gas-phase dissociative electron attachment e⁻ + SiH3(OMe) → SiH2(OMe) + H⁻ | r2SCAN-D4//ωB97X-D3(BJ) (remark: not checked against measurements) | thermochemical threshold energy at 0 K: 3.04 eV
the gas-phase ion-pair formation e⁻ + i-C3F7I → CF3CFICF2⁺ + F⁻ + e⁻, parent molecule: heptafluoro-2-iodopropane | PBE0-D3(BJ)//ωB97X-D3(BJ) (remark: not checked against measurements) | thermochemical threshold energy at 0 K: 10.06 eV
the gas-phase dissociative electron attachment e⁻ + SiCl3(NEtMe) → SiCl2(NEtMe) + Cl⁻ | PBE0-D3(BJ)//ωB97X-D3(BJ) (remark: not checked against measurements) | thermochemical threshold energy at 0 K: 1.09 eV
NbBr$_4$⁻ formation by electron attachment to gas-phase NbBr$_5$ with loss of a neutral bromine atom | ωB97M-V//ωB97X-D3(BJ) (remark: not checked against measurements; far from the other functionals) | thermochemical threshold energy at 0 K: -1.04 eV
the gas-phase dissociative electron attachment e⁻ + InH2(NMe2) → InH(NMe2)⁻ + H | PBE0-D3(BJ)//ωB97X-D3(BJ) (remark: not checked against measurements) | thermochemical threshold energy at 0 K: 1.33 eV
gas-phase dissociative electron attachment e⁻ + SnMe3I → SnMe2I + CH3⁻ | CCSD(T)//ωB97X-D3(BJ) (remark: not checked against measurements) | thermochemical threshold energy at 0 K: 2.87 eV
gas-phase dissociative ionization e⁻ + Ti(NH2)(NMe2) → Ti(NH2) + NMe2⁺ + 2 e⁻ | PBE0-D3(BJ)//ωB97X-D3(BJ) (remark: not checked against measurements; a structure keeps a stray imaginary mode; a ground state's spin is unsure; the ion is taken intact, though it has a lower isomer) | thermochemical threshold energy at 0 K: 12.12 eV
gas-phase dissociative electron attachment e⁻ + InMe(dmae) → InMe⁻ + dmae, dmae: 2-dimethylaminoethoxo | r2SCAN-D4//ωB97X-D3(BJ) (remark: not checked against measurements) | thermochemical threshold energy at 0 K: 1.95 eV
gas-phase dissociative ionization e⁻ + In(dmae) → In⁺ + dmae + 2 e⁻, dmae: 2-dimethylaminoethoxo | r2SCAN-D4//ωB97X-D3(BJ) (remark: not checked against measurements) | thermochemical threshold energy at 0 K: 9.45 eV
gas-phase dissociative electron attachment e⁻ + FeCp(OH) → FeCp + OH⁻ | r2SCAN-D4//ωB97X-D3(BJ) (remark: not checked against measurements; a ground state's spin is unsure) | thermochemical threshold energy at 0 K: 2.83 eV
gas-phase dissociative electron attachment e⁻ + C4F10 → n-C3F7⁻ + CF3, parent molecule: decafluorobutane | r2SCAN-D4//ωB97X-D3(BJ) (remark: not checked against measurements) | thermochemical threshold energy at 0 K: 1.78 eV
gas-phase dissociative ionization e⁻ + Zr(NEtMe) → Zr⁺ + NEtMe + 2 e⁻ | CCSD(T)//ωB97X-D3(BJ) (remark: not checked against measurements; a ground state's spin is unsure; an atom's spin-orbit lowering may be too small) | thermochemical threshold energy at 0 K: 10.23 eV